Crystal; System; Method; Remark; Representative Ru-to-nearest-Ru distance [Å]; Characteristic distance from Ru to its nearest Mo neighbour [Å]; Characteristic distance from Ru to its nearest N neighbour [Å]; Representative Mo-to-nearest-Mo distance [Å]; Characteristic distance from Mo to its nearest N neighbour [Å]; Representative N-to-nearest-N distance [Å]
Ru₂₄Mo₃₆N₄₀ with an amorphous structure; melt-quench model; PBEsol; a learned potential made the glass; 2.61; 2.61; 2.01; 2.75; 1.99; 2.66